First-principles data

DFT (r2SCAN) predicts that a vacancy on the Se sublattice adjacent to a substitutional O impurity at the Se site in 2H-WSe₂ (#194) (2H polytype, at the measured lattice, charge 0, C3v symmetry, local vibrational mode: the highest of 2) has a fraction of the mode's kinetic energy localized on the defect's O atom of 0.93, a mode KE fraction on one W at 2.05 Å from defect O (max. of 3 values) of 0.02, a mode KE fraction on one W at 2.05 Å from defect O (2nd highest of 3 values) of 0.02, a kinetic energy fraction of the mode localised on the 3rd largest contributor of the 3 W neighbours at 2.05 Å from the defect O of 0.02 and a vibration angle of the defect's O atom with respect to the c-axis of 0 degrees.

CCSD(T)//ωB97X-D3(BJ) predicts that the gas-phase dissociative electron attachment e⁻ + FeCp(CO) → Fe(CO)⁻ + Cp (remark: not checked against measurements; some of this molecule's thresholds have a large triples correction) has a thermodynamic threshold (T = 0 K) of 3.20 eV.

collision-limit rate theory on PW6B95-D3(BJ)//ωB97X-D3(BJ) gives the gas-phase reaction GaF₃ + H₂O₂ → Ga(OOH)F₂ + HF (remark: the same calculation in ωB97M-V missed its lab check on rates; no saddle was found, and the real rate may be far lower) an upper bound on log10(k∞/cm³ molecule⁻¹ s⁻¹) at 100 °C of -13.1, an upper bound on log10(k∞/cm³ molecule⁻¹ s⁻¹) at 200 °C of -12.4, an upper bound on log10(k∞/cm³ molecule⁻¹ s⁻¹) at 300 °C of -11.8 and an upper bound on log10(k∞/cm³ molecule⁻¹ s⁻¹) at 400 °C of -11.4.

ωB97M-V/C-PCM//B3LYP-D4 predicts that H₂F₃⁻-induced Si–N scission of Si(OSiH₃)₂(NH₂)-NHSiH₃ (SiON cluster model) in water (microsolvated by 3 additional waters, etchant at 1 mol L⁻¹, second alternative to the lowest-energy path found, associative mechanism) (remark: this method missed its lab check; ωB97M-V's Si-N barriers are far below those from measured etch rates) has an activation free energy at 25 °C (largest rise from the reactants or any earlier minimum) of 56.0 kJ mol⁻¹.

DFT (r2SCAN) predicts that In hopping between interstitial positions in WC (#187) (remark: not checked against measurements) has a barrier to migration parallel to the (001) plane of 1.59 eV, a highest saddle-point energy along the In diffusion path relative to bulk In of 16.27 eV, an energy cost of the true interstitial over the most stable form, where it replaces a host atom on its site of 1.16 eV and a diffusion barrier between interstitial sites, excluding paths that rest on a host atom's site of 3.13 eV.

hybrid DFT (HSE06) predicts that K migration by the interstitial mechanism in 3C-SiC (F-43m) (path: the lowest for long-range travel, charge +1) (remark: a change of spin could lower the barrier; not checked against measurements) has a migration energy ΔEm of 1.65 eV, a volume of migration, defined as +∂Em/∂p of 3.2 Å^3, a lowest slope of migration energy vs. tensile biaxial strain in the (001) plane among hop orientations of -75 meV/%, a biaxial strain sensitivity of the activation energy for migration, (001) plane, tension positive, signed maximum over orientations of -31 meV/%, a lowest (signed) strain coefficient of the migration energy among orientations, under uniaxial tension along [110] of -102 meV/% and a maximum strain derivative of the migration barrier over orientations, uniaxial stress along [110] (tensile strain positive) of 69 meV/%.

r2SCAN ΔSCF on r2SCAN+rVV10 geometries gives a surface Al atom (bonded to 6 Al, and to W of the adsorbate; level with the adsorbate-free surface's top heavy atom) beside the adsorbed product of the step WCl4* → WCl3* + Cl* (earlier: WCl5 dissociates at its bond to Cl) on bare Al(111) (coverage 0.91 per nm²) (remark: its lab check passed, but had no case like this; the product may have lower forms) a BE(Al 2p3/2) relative to the Fermi edge with single-line experimental calibration of 72.39 eV, an Al 2p3/2 binding energy shift relative to the substrate peak of -0.26 eV, a ΔBE_initial(Al 2p3/2) vs. substrate peak of -0.30 eV and a core-hole screening contribution to the Al 2p3/2 BE shift relative to the substrate signal of 0.04 eV.

hybrid DFT (HSE06) gives As on Ga's site near the interface of pseudomorphic In0.5Ga0.5As on InP(001) (5.2 Å into the In0.5Ga0.5As from interface 1, at a site bonded to 4 As) (remark: one site in one model) a net spin magnetic moment in charge state 0 of 0.00 μB, a d(As–As), shortest bond of the As atom, q = 0 of 2.574 angstrom and an IAO atomic charge of As for the defect in charge state 0 of 0.21 e.